[r2SCAN+rVV10] α-cristobalite SiO2(101) with 4.9 single silanols per nm², reaction O-H* + La(iPrCp)3 → O-La(iPrCp)2* + iPrCpH (first ligand exchange), 1.63 nm² cell (remark: crowded by its periodic images): surface-normal dipole of the simulation cell at the TS minus that of the surface before reaction (positive outwards) = 0.54 e Å
[r2SCAN+rVV10] bare Ge(111), with adatoms and rest atoms (2×2), etch step PF3(g) → F (on 1 Ge) + PF2 (on 1 Ge) (PF3 breaking its P-F bond), 1.66 nm² cell: out-of-plane dipole change per cell at the transition state (relative to the surface before reaction, positive outwards) = 0.01 e Å, Hirshfeld charge on the reacting P atom at the transition state = 0.39 e, Hirshfeld charge on the reacting F atom at the transition state = -0.15 e, change in the slab's outward dipole per simulation cell from the unreacted surface to the products before desorption = -0.18 e Å